Within PBEsol + Boltzmann transport with a constant relaxation time, CrB-type strontium monogermanide (relaxed using the r2SCAN functional, c the shortest axis and b the longest) (remark: the same calculation in r2SCAN missed its lab check on Hall coefficients for a constant mean free path; so anisotropic that a polycrystal's value can lie far from the mean) is found to have an ordinary Hall coefficient for B ∥ a and ωcτ ≪ 1 at 295 K (RH < 0 for electrons) of -6.77 ×10⁻¹⁰ m³/C, a 295 K ordinary Hall coeff. (low field, B along b, − for electrons, + for holes) of 11.4 ×10⁻¹⁰ m³/C, an ordinary part of the weak-field Hall coefficient at 295 K for H//c (RH < 0 if electron-like) of -9.16 ×10⁻¹⁰ m³/C and an ordinary Hall effect (OHE) coefficient averaged over orientations at 295 K (weak field, negative for electrons) of -1.51 ×10⁻¹⁰ m³/C.
An O atom (bonded to C, and to Hf of the surface) of intact adsorbed CF3COOH on HfO2 (amorphous, 6.7 surface OH per nm²) (adsorbed at a surface density of 0.84 × 10¹⁴ per cm²) was studied in PBEsol ΔSCF on r2SCAN+rVV10 geometries (remark: its lab check passed, but had no case like this; one small patch, and a learned potential made the glass; at best metastable, as a reacted form is lower; a bond of the surface opens), where its O 1s core ionization energy (relative to the vacuum level of the surface with no adsorbate, calibrated using one experimental peak) equals 535.99 eV and its O 1s relative binding energy (substrate line set to zero) equals 1.48 eV.